First-principles data

Nb₃TeCl₇ [P3m1, #156] was studied in RS-DDH, where its theoretical minimum direct band gap equals 1.758 eV.
Within AM05, LaMnSbO₆ [P312, #149] ((0001) in-plane biaxial strain of +2%) is found to have a net spin moment of 0.33 Bohr magnetons per atom.
Within DFT-PBEsol, Be₂SnSiP₄ [I-4, #82] is found to have a formation energy per atom of -0.29 eV atom⁻¹.
In₃GaAl₂As₆ [C222, #21] was studied in DFT-r2SCAN, where its average volume per atom equals 25.5 Å^3/atom.